Calculated properties

Calculations on the (010) facet of Ag2AsS3 (Imm2) (22.8 Å film) with HSE06 yield a work function of 5.78 eV.